DFT results

Compound	Functional	log₁₀ of the random telegraph signal (RTS) noise in µV
three-coordinate F in the HfO2 layer of a HfO2 (2.1 nm)/SiO2 (1.6 nm) gate stack with an interface dipole of +0.25 V	HSE06 trap levels in a Markov noise model with charge-sheet steps	1.95